Simulation summary

Formula  Space group  Case  Functional  Result
wurtzite AlN  -  complex formed by Sc replacing Al and a N interstitial, charge 0, spin 1/2, about Cs symmetry, nucleus: Al with 4 N at 1.87 to 1.90 Å, 4.57 Å from the atom with the most spin, mean of 2 alike  PBEsol on HSE06 geometries  aluminum-27 nuclear quadrupole coupling eQV_zz/h -2.19 MHz; site spin magnetisation (Voronoi-cell integration) 0.003 electrons
theta-Al2O3  C2/m  N on O's site next to a vacancy of Al, charge -2, spin 1, on the Al site with 4 O at a mean 1.77 Å and the O site with 3 Al at a mean 1.83 Å, about Cs symmetry, nucleus: Al with 4 O at 1.75 to 1.81 Å, 4.05 Å from the atom with the most spin  HSE06  aluminum-27 nuclear quadrupole coupling eQV_zz/h 6.02 MHz; nuclear quadrupole coupling asymmetry η 0.02; site spin magnetisation (Voronoi-cell integration) 0.005 electrons; spin-up minus spin-down s occupation in the atom's PAW sphere 0.001 electrons; net p-electron spin within the atom's projector augmented-wave sphere 0.002 electrons; d-projected spin magnetization within the atom's PAW sphere 0.001 electrons